r2SCAN+U gives MnVF4 (Cmmm) a maximum on-site magnetic moment of 4.27 μB, a magnetic polarization J of 0.30 T and a magnetic energy difference ΔE = E_other − EFM (lowest-energy other order) of -8.9 meV per magnetic atom.
r2SCAN meta-GGA predicts that MnAlSi (P4/nmm, no. 129) has a bulk modulus K of 186 GPa.
HSE06+D3 predicts that HfSnO4 (I4_1/a, no. 88) has a volume of 11.0 Å³ per atom.
HSEsol predicts that Ag4PbSnTe4 (P4mm, no. 99) has a calculated minimum direct energy gap of 0.63 eV and a volumetric mass density of 8.12 g/cc.